PBEsol+U predicts that CdZnO2 (space group P3m1) (+0.75% biaxial strain in the (10-10) plane) has a volume of 13.9 Å³ per atom.
PET-OMAD-S (machine-learned potential) gives monoclinic ordered Hf₀.₅Ti₀.₅O₂ (space group C2/m) (+3% [010] uniaxial strain) a volume of 12.8 Å³ per atom.